DFT results

| Compound | Space group | System | Method | Surface energy [J/m²] |
|---|---|---|---|---|
| BaCu$_{2}$Pd$_{3}$(11-20) surface | P6/mmm | - | GGA-PBEsol | 1.38 |
| Ca6HfO8 | Fm-3m | (210) surface | r2SCAN+rVV10 | 1.49 |
| Al$_{2}$GeHf(112) surface | I-4m2 | - | r2SCAN+rVV10 | 1.42 |
| ordered Mg$_{0.5}$Cd$_{0.5}$O(112) surface | I-42d | - | r²SCAN | 1.43 |
| IrN$_{36}$W$_{17}$Zn$_{18}$(01-1) surface | P1 | - | r²SCAN | 1.75 |
| CsGaBi | P4/nmm | (001) surface | r2SCAN+rVV10 | 0.15 |
| orthorhombic LaScO3 | Pnma | (101) surface | r2SCAN+rVV10 | 1.65 |
| CuDyIn(11-21) surface | P-62m | - | r²SCAN | 1.21 |
| Ga$_{5}$NiU(100) surface | P4/mmm | - | r²SCAN | 1.27 |
| O$_{9}$V$_{4}$Zn$_{2}$(001) surface | C2/c | - | r2SCAN+U+rVV10 | 0.95 |
| HfSc$_{3}$Si$_{8}$(110) surface | Pmm2 | - | DFT-LDA | 1.74 |
| AlAsFNaO$_{4}$(11-2) surface | C2/c | - | r2SCAN+rVV10 | 1.14 |
| BO$_{36}$Pt$_{17}$(0001) surface | P-3m1 | - | r2SCAN+rVV10 | 0.08 |
| ErBiO3 | R3c | (11-20) surface | r2SCAN+rVV10 | 1.15 |
| wolframite-type scandium tantalate(010) surface | P2/c | - | r²SCAN | 1.05 |
| Mo$_{4}$V$_{3}$W$_{4}$(401) surface | C2/m | - | r²SCAN | 3.52 |